Simulation summary

Ru_i in amorphous La2O3 (charge state +2, averaged over the lowest-energy site in each cell) was studied in r2SCAN (remark: this method missed its lab check; a learned potential made the glass), where its shortest Ru–X distance (X = any atom) equals 1.95 angstrom.